According to LDA, IrSrTa (P4/nmm, no. 129) has an electronic density of states near the Fermi level (within about 0.2 eV) of 0.729 states/eV per atom.
According to HSE06, HgPbS4Zn2 (I-42m, no. 121) (remark: doubtful: it includes the strain energy of another functional's geometry) has a ΔH_mix relative to PbHg3S4 (I-42m) and PbZn3S4 (I-42m) of 9.044 meV per atom.
At the PET-MAD-S 1.6 (machine-learned potential) level, BiGe2Hg2P3 (C2, no. 5) shows a frequency of the lowest Γ-point optical mode (negative values denote imaginary frequencies) of 30.30 cm^-1.
According to r2SCAN+SOC, Fe2NScV (P4/mmm, no. 123) has a magnetization M of 0.22 μB/atom.
According to PBEsol, AgMg5 (R32, no. 155) has an out-of-plane (c-axis) ρλ product of 11.63 10⁻¹⁶ Ω m².
According to vdW-DF-cx, RbBrF2 (R-3m) (-2.25% biaxial strain in the (0001) plane) (remark: without LO-TO splitting) has a highest-frequency Γ mode without LO–TO splitting of 458 cm^-1.
At the MVS level, GeSi3 (P3m1, no. 156) (external pressure of 8 GPa) shows a calculated band-gap energy of 0.54 eV.
According to PBEsol, AuMgY2 (P4/mmm, no. 123) has a Debye temperature from elastic wave velocities of 233.9 K.
According to LDA, Ta5Ti2W (C2, no. 5) has an electronic density of states near the Fermi level (within about 0.4 eV) of 1.302 states/eV per atom.
According to PET-OMAD-S (machine-learned potential), In2NbVO8 (P2) has a Debye temperature from elastic wave velocities of 441.4 K.
According to PBEsol, Ba3F3N (Pm-3m, no. 221) has a CBM effective mass of 0.46 mₑ.
According to PBEsol, CY3 (R-3c, no. 167) (remark: doubtful) has a phonon resistivity ρph perpendicular to c at T = 300 K of 146.9 μΩ-cm, a c-axis ρe-ph at 300 K of 164.5 μΩ-cm, a dimensionless electron–phonon coupling λel-ph of 0.698 and an electron mean free path at 300 K of 1.336 nm.